Calculations on a neutral Sb-on-Al antisite (next to 3 As and 1 Sb) in Al2AsSb [R3m] (28-atom cell, from the pure elements) with SevenNet-0 (machine-learned potential) yield a ΔE<sub>f</sub> of 1.24 eV.
Calculations on a neutral Ba vacancy (14-fold site) in Ba3Sr3GaBiO2 [P-4m2] (30-atom cell, from the pure elements) with r2SCAN (remark: doubtful: it includes the strain energy of another functional's geometry) yield a ΔE<sub>f</sub> of 0.70 eV.
In the lab, CaSe (Fm-3m) shows a bulk modulus of 51 GPa. With LDA, we obtain for rock-salt calcium monoselenide a bulk modulus of 57 GPa.
Calculations on the (110) face of zinc-blende gallium mononitride [F-43m, cubic] (6.4 Å thick film) with LDA (remark: doubtful: it includes the strain energy of another functional's geometry) yield a surface energy of 2.09 J/m2.
With LDA, we obtain for the (001) surface of RbF [Fm-3m] (10.9 Å film) a valence band maximum below the vacuum level of 6.06 eV.
With PBEsol, we obtain for a neutral H interstitial in HfSn<sub>3</sub>O<sub>8</sub> [Cmmm, orthorhombic] (24-site supercell) a calculated maximum gap around the Fermi energy of 1.701 eV and a calculated ε(lowest unoccupied) − ε(highest occupied) of 0.000 eV.
Calculations on Al4PN2As [Amm2] with PBE yield a near-Fermi-level density of states (DOS, window half-width ≈ 0.4 eV) of 0.125 states/eV per atom and an enthalpy of mixing ΔH<sub>mix</sub> from the Amm2 end members Al<sub>4</sub>P<sub>3</sub>As and Al<sub>4</sub>N<sub>3</sub>As of 76.84 meV atom⁻¹.
Calculations on In2Al2SiO8 [C2/m] with PBE+D3 yield a CBM effective mass of 0.32 mₑ.
With HSE06, we obtain for a 2D form of cadmium dichloride (CdCl<sub>2</sub>) [R-3m, rhombohedral] (4L) a valence band maximum below the vacuum level of 8.85 eV.
Calculations on Cu on a lattice site in fcc iridium [Fm-3m, cubic] (on 1 of 27 sublattice sites) with revPBE yield a near-Fermi-level density of states (DOS, window half-width ≈ 0.4 eV) of 0.963 states/eV per atom.
With PBEsol, we obtain for a neutral I vacancy (next to 1 Ag and 3 Cu) in AgCuI2 [P3m1] (36-atom cell) a calculated maximum gap around the Fermi energy of 0.539 eV and a calculated ε(lowest unoccupied) − ε(highest occupied) of 0.000 eV.
With PBE+D3(BJ), we obtain for a 2D form of ordered In<sub>0.5</sub>Ga<sub>0.5</sub>S<sub>0.5</sub>Se<sub>0.5</sub> [P3m1, trigonal] (3L) an energy of cleavage of 0.30 J/m2.
With PBEsol, we obtain for the (100) face of ordered Sn<sub>0.5</sub>Ge<sub>0.5</sub>O<sub>2</sub> [P-42<sub>1</sub>m, tetragonal] (4.6 Å thick film) an E<sub>vac</sub> − E<sub>CBM</sub> of 5.93 eV.
With LDA, we obtain for Hf<sub>4</sub>CN<sub>3</sub> [Pm-3m, cubic] a V/N of 11.3 Å³ per atom.
Calculations on a F-on-O substitution in GeSiN<sub>2</sub>O [Cc, monoclinic] (on 1 of 6 sublattice sites) with SevenNet-l3i5 (machine-learned potential) yield a substitutional energy of 0.83 eV.
With HSE06, we obtain for a 2D form of SnSSe [P2<sub>1</sub>/m, monoclinic] (2L) a calculated E<sub>g</sub> (direct) of 1.611 eV.
With PBE, we obtain for the (100) face of TiPtSi<sub>2</sub> [Pmn2<sub>1</sub>, orthorhombic] (5.3 Å thick film) a work function Φ of 4.44 eV.
With PBE, we obtain for an As-on-Te substitution (site 3 of 4) in ordered W<sub>0.5</sub>Mo<sub>0.5</sub>Te<sub>2</sub> [P-3m1, trigonal] (on 1 of 24 sublattice sites) (remark: doubtful: it includes the strain energy of another functional's geometry) a substitutional energy of 0.61 eV.
With PBE, we obtain for a neutral Ga-site vacancy in gallium orthoniobate (GaNbO<sub>4</sub>) [Pmc2<sub>1</sub>, orthorhombic] (24-site supercell) a M<sub>tot</sub> per cell of 1 μB and a largest single-site spin moment (m<sub>max</sub>) of 0.389 μB.
Calculations on a 2D form of GeSSe [P3m1, trigonal] (1L nanosheet) with r²SCAN+D3(BJ) (remark: doubtful) yield a valence band maximum below the vacuum level of 5.85 eV.
With PBEsol, we obtain for a neutral O interstitial in calcium diantimonide (CaSb<sub>2</sub>) [Cmcm, orthorhombic] (30-site supercell) a near-Fermi-level density of states (DOS, window half-width ≈ 0.4 eV) of 0.291 states/eV per atom.
With MACE-MPA-0 (machine-learned potential), we obtain for ordered Cs<sub>1.5</sub>Rb<sub>1.5</sub>OBr [Fmmm, orthorhombic] (remark: doubtful: the cell and its end members may not have kept one structure) an enthalpy of mixing ΔH<sub>mix</sub> from the Pm-3m end members Rb<sub>3</sub>OBr and Cs<sub>3</sub>OBr of 4.950 meV atom⁻¹.
With PBE, we obtain for ordered Ga<sub>0.5</sub>Al<sub>0.5</sub>ScO<sub>3</sub> [R3, rhombohedral] an enthalpy of mixing ΔH<sub>mix</sub> from the R3 end members GaAl<sub>3</sub>O<sub>6</sub> and GaSc<sub>3</sub>O<sub>6</sub> of 19.61 meV atom⁻¹.
Calculations on the (10-11) face of CaAl<sub>2</sub>Ge<sub>2</sub> [P-3m1, trigonal] (9.7 Å thick film) with PBEsol (remark: doubtful) yield a near-Fermi-level density of states (DOS, window half-width ≈ 0.2 eV) of 0.075 states/eV per atom.